Simulation summary

According to r2SCAN+rVV10, the reaction [C2H6N]* + Ru(tmm)(CO)3 → [C2H6N]Ru(tmm)(CO)2* + CO (Ru(tmm)(CO)3 = tricarbonyl(trimethylenemethane)ruthenium) at a full inhibitor layer of (dimethylamino)trimethylsilane (bound by SiMe3(NMe2) → SiC3H9* + C2H6N*; 0.7 per nm²) on dehydrated amorphous SiO2 with 1.4 free OH groups per nm² and strained, exposed Si atoms (surface cell area 1.45 nm²) (remark: an unconfirmed saddle; one patch of a glass that a learned potential made; the slab has a lower form) has a net Bader charge of the reacting N atom at the TS of -1.57 e, a net Bader charge of the reacting Ru atom at the TS of 0.81 e and a net Bader charge of the reacting C atom at the TS of 1.16 e.

According to rev-vdW-DF2//r2SCAN+rVV10, the reaction [C6H6N]H* + Hf(NMe2)4 → [C6H6N]Hf(NMe2)3* + HNMe2 (Hf(NMe2)4 = tetrakis(dimethylamido)hafnium) at a full inhibitor layer of aniline (bound by aniline → aniline*; 0.9 per nm²) on a-Al2O3 surface covered with fluorine at 7.2 atoms/nm² (surface cell area 1.11 nm²) (remark: not checked against measurements; an unconfirmed saddle; one patch of a glass that a learned potential made; the slab has a lower form) has a ΔETS (vs. separated reactants) of -0.84 eV and an activation barrier from the adsorbed state of 0.38 eV.

According to transition-state theory on optB88-vdW//r2SCAN+rVV10, hydridodimethylaluminium adsorbed on a full inhibitor layer of aniline (bound by aniline → C6H6N* + ½ H2; 4.5 per nm²), less one molecule per cell, on bare (100) face of TiN (surface cell area 1.78 nm²) (remark: not checked against measurements; with estimated vibrations) has an Arrhenius E_des for intact molecular desorption at 250 °C of 1.85 eV, a log10 k_des (k_des in s⁻¹) for desorption of the intact molecule at 150 °C of -2.1, a log10 k_des (k_des in s⁻¹) for desorption of the intact molecule at 250 °C of 2.1 and a log10 k_des (k_des in s⁻¹) for desorption of the intact molecule at 350 °C of 4.9.

According to transition-state theory on r2SCAN+rVV10, the reaction O-H* + Hf(NMe2)4 → O-Hf(NMe2)3* + HNMe2 (Hf(NMe2)4 = tetrakis(dimethylamido)hafnium) at a full inhibitor layer of benzotriazole (bound by benzotriazole + OH* → C6H4N3* + H2O; 4.2 per nm²), less one molecule per cell, on amorphous HfO2 surface bearing 6.7 OH groups per nm² (1.19 nm² supercell, gas pressure 10 Pa) (remark: not checked against measurements; a lower path may exist; a surface atom is drawn up, over an unknown barrier; an unconfirmed saddle; one patch of a glass that a learned potential made; with estimated vibrations) has a log10(ν / s⁻¹) of the reaction out of the adsorbed state at 250 °C of 9.9 and a log10 of the forward rate constant from the adsorbed state (s⁻¹) at 250 °C of -12.7.